## hydroxylated monoclinic ZrO2(001) surface (7.5 bridging OH/nm²), C atom (in C7H12HfNO; bonded to H, 2 C and Hf; one of 5 alike) of the adsorbed product of the step O-Hf(C5H5)(NMe2)2* + H2O → O-Hf(C5H5)(NMe2)(OH)* + HNMe2 (earlier: HfCp(NMe2)3 binds at O-H and loses NMe2 as HNMe2), adsorption density 0.93 nm⁻²
r²SCAN on r²SCAN+rVV10 geometries results
remark: the product may have lower forms
Bader charge of C (ground state): -0.06 e
Bader charge of C (with the core hole, counting its charge): -1.25 e
adsorbate's gain of Bader electrons with the core hole (which overstates the charge transfer): 0.18
range of the initial-state C 1s shifts over the like atoms (highest less lowest): 0.11 eV

## Nb solute at the Ru(0001)∥bcc-Ta(110) CSL interface, A = 0.76 nm² per solute, coincidence lattice of 6:5 surface meshes, azimuthal rotation 19.5°, Ta strained by 0.2% and -1.8%
r2SCAN results
remark: this method missed its lab check; an idealized interface, with no sites tried inside the Ta; the conductor would break within itself first
Rice-Wang change in the work of separation per solute atom (negative if embrittling) (solute on the Ta fracture surface): 1.77 eV
change in the work of separation per area (solute on the Ta fracture surface): 0.37 J/m²